We ran HSE06 on tetragonal GaNa₄I₅ [I4/m, tetragonal] and found that its conduction-band effective mass is 0.36 m_e.

When hexagonal SrAgCO₃F [P6̄m2, hexagonal] is calculated with r2SCAN, the conduction-band effective mass is 0.75 m_e.

We ran HSE06+D3(BJ) on monoclinic AsSeF [P2₁/m, monoclinic] and found that its conduction-band effective mass is 0.48 m_e.

When BeAg2PbS4 [I-4] is calculated with TASK, the conduction-band effective mass is 0.37 m_e.

When orthorhombic Zn₂HgCdTe₄ [Amm2, orthorhombic] is calculated with PBEsol, the conduction-band effective mass is 0.03 m_e.

We ran r2SCAN on trigonal RhBaAsO₆ [P312, trigonal] and found that its conduction-band effective mass is 2.61 m_e.

When W5S6Se4 [Cm] is calculated with GFN1-xTB (tight binding) (remark: doubtful: it relaxed to a cell whose proportions differ from the given one's by over 8%), the conduction-band effective mass is 0.76 m_e.

We ran PBEsol on monoclinic Al₂Li₂Se₃Te [C2, monoclinic] and found that its conduction-band effective mass is 0.35 m_e.

We ran r²SCAN+D3(BJ) on orthorhombic YLaSe₃ [Fdd2, orthorhombic] and found that its conduction-band effective mass is 0.52 m_e.

We ran HSE06 on rhombohedral BiSc₂AsO₆ [R3m, rhombohedral] and found that its conduction-band effective mass is 0.65 m_e.

We ran HSE06+D3(BJ) on Ca4I5Cl3 [Cm] (remark: doubtful) and found that its conduction-band effective mass is 0.75 m_e.

When rhombohedral BiInRb₂I₆ [R3, rhombohedral] is calculated with PBEsol, the conduction-band effective mass is 0.20 m_e.